DFT results

Task: estimate the optB88-vdW//r2SCAN+rVV10 result for the reaction [C2H5O]* + MoF6 → F* + [C2H5O]MoF5* at a full inhibitor layer of ethanol (bound by EtOH → C2H5O* + ½ H2; 6.7 per nm²), less one molecule per cell, on clean (110) facet of W (1.48 nm² supercell) (remark: not checked against measurements; other bonds change too; the reference layer relaxed to a lower form; the top is only an upper limit; the top may be a constrained point on the way into the layer).
Answer: ETS relative to the separated reactants -0.75 eV

Task: estimate the transition-state theory on ωB97M-V//r2SCAN+rVV10 result for the reaction C7H5O2* + H* → PhCOOH at a full inhibitor layer of benzoic acid (bound by PhCOOH + OH* → C7H5O2* + H2O; 5.0 per nm²) on amorphous HfO2 with 6.7 OH/nm² (1.19 nm² supercell) (remark: r2SCAN+rVV10 missed its lab check on layers' densities and losses; one patch of a glass that a learned potential made).
Answer: Arrhenius Ea,fwd at 250 °C 0.92 eV, log10 of the forward rate constant in s⁻¹ at 250 °C 4.7, log10 of the rate constant of the reverse reaction in s⁻¹ at 250 °C 11.4, Ea for desorption of the gaseous product (Arrhenius, 250 °C) 1.21 eV and common logarithm of k_des in s⁻¹ for the volatile product at 250 °C 7.4

Task: estimate the ωB97M-V//r2SCAN+rVV10 result for H2 adsorbed on methylated amorphous SiO2 (a model of SiOCH), with 2.8 Si-CH3 and 1.4 OH per nm², carrying the product of O-H* + Mo(MeCp)(CO)2(NO) → O-Mo(CO)2(NO)* + MeCpH (1.45 nm² cell) (remark: not checked against measurements; one patch of a glass that a learned potential made; the slab may have a lower form).
Answer: molecular E_ads, negative for exothermic adsorption -0.06 eV

Task: estimate the transition-state theory on rev-vdW-DF2//r2SCAN+rVV10 result for the reaction Ru(EtCp)2 → Ru(EtCp)* + EtCp* (Ru(EtCp)2 = bis(ethylcyclopentadienyl)ruthenium) at a full inhibitor layer of butyltrihydroxysilane (bound by Si(nBu)(OH)3 → SiC4H11O3* + ½ H2; 5.4 per nm²) on clean (111) facet of Cu (1.48 nm² supercell, gas pressure 10 Pa) (remark: not checked against measurements; a surface atom is drawn up, over an unknown barrier; from a constrained structure, not a true saddle; the final products' energy is unknown; the reference layer relaxed to a lower form; with estimated vibrations).
Answer: common logarithm of the net per-site reaction rate in s⁻¹ at 150 °C, competition from other reactions ignored -49.5, common logarithm of the net per-site reaction rate in s⁻¹ at 250 °C, competition from other reactions ignored -40.1 and common logarithm of the net per-site reaction rate in s⁻¹ at 350 °C, competition from other reactions ignored -33.7